DFT results

r²SCAN predicts that the (101) face of NdAg2Ge2 (space group I4/mmm) (half a layer of Nd termination above Ag) has a WF of 2.8 eV.
r²SCAN predicts that the (010) face of Mn5Si (space group Cmmm) (Si termination above Mn) has a WF of 4.0 eV.
r²SCAN predicts that the (111) surface of LaOs2B2 (space group Fddd) (ending in La over B) has a WF of 3.0 eV.
r²SCAN predicts that the (101) surface of Fe5SiB2 (space group I4/mcm) (ending in B over Fe) has a WF of 4.8 eV.
r²SCAN gives the (100) face of Ti3TaN (space group Pm-3m) (TiTa termination above Ti2N) a WF of 4.3 eV.
r²SCAN predicts that the (0001) surface of Rh6Sn4B (space group P63/mmc) (ending in half a plane of Sn over 3 Rh) has a WF of 4.7 eV.
r2SCAN+rVV10 predicts that the (0121) surface of BaSrZn3 (space group Cmcm) (ending in Ba over 2 Zn (out of Sr2Zn6), Ba, half a plane of Sr2Zn6, Ba, Sr2Zn4 (out of Sr2Zn6) and Ba) has a WF of 2.8 eV.
r²SCAN gives the (0001) face of TiTaGaC (space group P63mc) (Ga termination above Ta) a WF of 4.2 eV.
r2SCAN+rVV10 predicts that the (041) surface of TaTe3 (space group Cmcm) (ending in Te over Te, Ta and Te) has a WF of 5.1 eV.
r²SCAN predicts that the (10-10) face of YNiSn (space group P-62m) (YNiSn termination above Sn) has a WF of 3.9 eV.
r²SCAN predicts that the (10-10) face of Sc8Se (space group P-62m) (Sc2Se termination above Sc) has a WF of 3.3 eV.
r²SCAN gives the (001) face of MgPd5Te (space group P4/mmm) (half a layer of Te termination above 2 Pd) a WF of 4.9 eV.
r²SCAN predicts that the (10-11) face of SrHg3 (space group P63/mmc) (2 Hg termination above Sr) has a WF of 3.5 eV.
r²SCAN predicts that the (10-11) surface of TaRu7 (space group P-6m2) (ending in 2 Ru over TaRu) has a WF of 4.5 eV.
r²SCAN gives the (101) face of LaMn2Si2B (space group P4/mmm) (Si termination above LaMn) a WF of 3.8 eV.
r²SCAN gives the (001) face of iridium tetrafluoride (IrF4) (space group Fdd2) (IrF2 termination above 2 F) a WF of 6.7 eV.